With harmonic transition-state theory on RPBE//rev-vdW-DF2, we obtain for the reaction CH2C(O)CHC(CH2)O* → CH2C(O)CHC(CH)O* + H* on Rh(111) precovered with 3.0 I per nm² (1.01 nm² cell) a log₁₀ of the forward rate constant k_f (s⁻¹) at 200 °C of 5.7, a log₁₀ of the forward rate constant k_f (s⁻¹) at 300 °C of 7.2, a log₁₀ of the forward rate constant k_f (s⁻¹) at 400 °C of 8.2 and a lg(k_rev/s⁻¹) at 300 °C, site-normalised, unit coverages of 6.7.

Calculations on the reaction Mo(N(CH3)2)* + H* → Mo* + HN(CH3)2* on Mo(110) with harmonic transition-state theory on rev-vdW-DF2 (remark: this method missed its lab check on barriers; the saddle is only one stage's, and another may be higher; DFT didn't follow the whole path) yield a log10 of the site-normalized forward rate constant in s⁻¹ at unit coverages, 200 °C of 0.4, a log10 of the site-normalized forward rate constant in s⁻¹ at unit coverages, 300 °C of 2.8, a log10 of the site-normalized forward rate constant in s⁻¹ at unit coverages, 400 °C of 4.4 and a lg(k_rev/s⁻¹) at 300 °C, site-normalised, unit coverages of 9.0.

With harmonic transition-state theory on optB88-vdW//rev-vdW-DF2, we obtain for the fragmentation of the cyclic adsorbate CH(SiH3)CHCHCHCH into Cp and SiH3 adspecies on the silicon-terminated (112) facet of tetragonal MoSi2 (remark: the same calculation in rev-vdW-DF2 missed its lab check on barriers; a much lower path may exist) a log₁₀ of the forward rate constant k_f (s⁻¹) at 200 °C of -2.2, a log₁₀ of the forward rate constant k_f (s⁻¹) at 300 °C of 0.5, a log₁₀ of the forward rate constant k_f (s⁻¹) at 400 °C of 2.5 and a log₁₀ of the surface reaction probability per collision from the gas phase at 300 °C of -3.1.

Calculations on the elementary step SiH3F* → SiH3* + F* on the Si-terminated (011) surface of IrSi (axes b < a < c) with harmonic transition-state theory on RPBE//rev-vdW-DF2 (remark: it probably has a faster way to split; the reactant is unbound in this method, so this means little) yield a log₁₀ of the forward rate constant k_f (s⁻¹) at 200 °C of 5.7, a log₁₀ of the forward rate constant k_f (s⁻¹) at 300 °C of 6.8 and a log₁₀ of the forward rate constant k_f (s⁻¹) at 400 °C of 7.5.

Calculations on the reaction Ir(hfac)(CO)2* → Ir(hfac)(CO)* + CO* on Ir(211) (hfac: hexafluoroacetylacetonate) with harmonic transition-state theory on RPBE//rev-vdW-DF2 yield a log₁₀ of the forward rate constant k_f (s⁻¹) at 200 °C of 12.9, a log₁₀ of the forward rate constant k_f (s⁻¹) at 300 °C of 12.9, a log₁₀ of the forward rate constant k_f (s⁻¹) at 400 °C of 12.9, a lg(k_rev/s⁻¹) at 300 °C, site-normalised, unit coverages of 5.9 and a log₁₀ of the surface reaction probability per collision from the gas phase at 300 °C of 0.0.

Calculations on the reaction of adsorbed CoH with adsorbed H to give adsorbed Co and adsorbed H2 on the Co/Si-terminated (100) surface of CoSi with harmonic transition-state theory on RPBE//rev-vdW-DF2 (remark: no saddle was found on the path) yield a log10 of the site-normalized forward rate constant in s⁻¹ at unit coverages, 200 °C of 9.1, a log10 of the site-normalized forward rate constant in s⁻¹ at unit coverages, 300 °C of 10.0, a log10 of the site-normalized forward rate constant in s⁻¹ at unit coverages, 400 °C of 10.7 and a lg(k_rev/s⁻¹) at 300 °C, site-normalised, unit coverages of 11.8.

Calculations on the reaction H2* + Cl* → HCl* + H* on Al-terminated RuAl(100) with harmonic transition-state theory on rev-vdW-DF2 (remark: this method missed its lab check on barriers; probably too high; only an estimate, as no saddle converged) yield a log10 of the site-normalized forward rate constant in s⁻¹ at unit coverages, 200 °C of -4.9, a log10 of the site-normalized forward rate constant in s⁻¹ at unit coverages, 300 °C of -2.1 and a log10 of the site-normalized forward rate constant in s⁻¹ at unit coverages, 400 °C of -0.2.

With harmonic transition-state theory on optB88-vdW//rev-vdW-DF2, we obtain for the reaction CCCCHO* → CCCCO* + H* on Ru(10-11) (remark: the same calculation in rev-vdW-DF2 missed its lab check on barriers) a log₁₀ of the forward rate constant k_f (s⁻¹) at 200 °C of 5.5, a log₁₀ of the forward rate constant k_f (s⁻¹) at 300 °C of 6.9, a log₁₀ of the forward rate constant k_f (s⁻¹) at 400 °C of 7.9 and a lg(k_rev/s⁻¹) at 300 °C, site-normalised, unit coverages of 7.0.

With harmonic transition-state theory on r²SCAN+rVV10//rev-vdW-DF2, we obtain for the reaction Al(MeCp)Cl* → Al(MeCp)* + Cl* on Al/Sc-terminated Al3Sc(111) (remark: the same calculation in rev-vdW-DF2 missed its lab check on barriers) a log₁₀ of the forward rate constant k_f (s⁻¹) at 200 °C of 12.1, a log₁₀ of the forward rate constant k_f (s⁻¹) at 300 °C of 12.2, a log₁₀ of the forward rate constant k_f (s⁻¹) at 400 °C of 12.3 and a lg(k_rev/s⁻¹) at 300 °C, site-normalised, unit coverages of 9.7.

Calculations on SiHBr2* dissociation to SiHBr* and Br* on C54-phase TiSi2(131) with mixed Si/Ti termination (indexed with a < b < c) with harmonic transition-state theory on r²SCAN+rVV10//rev-vdW-DF2 (remark: the same calculation in rev-vdW-DF2 missed its lab check on barriers) yield a log₁₀ of the forward rate constant k_f (s⁻¹) at 200 °C of 12.0, a log₁₀ of the forward rate constant k_f (s⁻¹) at 300 °C of 12.1, a log₁₀ of the forward rate constant k_f (s⁻¹) at 400 °C of 12.2 and a lg(k_rev/s⁻¹) at 300 °C, site-normalised, unit coverages of 3.3.

Calculations on *TiH(NH2)Cl → *TiH(NH2) + *Cl on the N/Ti-terminated TiN(100) facet with harmonic transition-state theory on r²SCAN+rVV10//rev-vdW-DF2 (remark: the same calculation in rev-vdW-DF2 missed its lab check on barriers) yield a log₁₀ of the forward rate constant k_f (s⁻¹) at 200 °C of -0.2, a log₁₀ of the forward rate constant k_f (s⁻¹) at 300 °C of 2.0, a log₁₀ of the forward rate constant k_f (s⁻¹) at 400 °C of 3.6 and a lg(k_rev/s⁻¹) at 300 °C, site-normalised, unit coverages of 10.6.